Calculated properties

compound	space group	system	measured	theory	remark	result
Sc₂TaNbO₈	Pnc2	at 12 GPa	-	PBEsol	-	calculated energy gap 3.0 eV
4Hb-TaS₂	-	+1.5% biaxial strain in the (0001) plane	-	r2SCAN+D3(BJ)	-	electronic density of states near the Fermi level (within about 0.4 eV) 0.530 states/eV per atom; E_strain 6.619 meV atom⁻¹; half-trace of the in-plane stress tensor (compression negative) 3.606 GPa
VNi	P4/mmm	-	-	PBEsol	without LO-TO splitting	ω_max(Γ) 284 1/cm
C₁₂H₃₂N₂Se₉	C2	-	-	HSE06+D3(BJ)	-	enthalpy of formation -0.1 eV/atom
PtFe₁₅	Pm3̄m	-1% uniaxial strain along [001]	-	PBEsol	-	mean atomic volume 11 Å3/atom
HoGa₂	Fd3̄m	-	-	MACE-MPA-0 (machine-learned potential)	without LO-TO splitting	ω_max(Γ) 206 1/cm
RuNiPtAl	F4̄3m	-	-	r2SCAN	-	electronic density of states near the Fermi level (within about 0.2 eV) 1.459 states/eV per atom; mean Fermi velocity ⟨vF⟩ 1.592 10⁵ m/s
rocksalt KBr	-	+1.5% uniaxial strain along [111]	unstrained KBr (Fm-3m): band gap = 7.6 eV	evGW0@r2SCAN	-	calculated energy gap 7.7 eV